S at the coincidence interface of Cu(001) with TiN(001), one solute atom per 0.83 nm², matched at 13:9 surface cells, rotated by 33.7°, TiN strained by 1.5% and 1.5% / DFT-r2SCAN (remark: not checked against measurements; an idealized interface, with no sites tried inside the TiN) / segregation energy at the preferred site with respect to the substitutional position in bulk Cu (negative = exothermic) -1.49 eV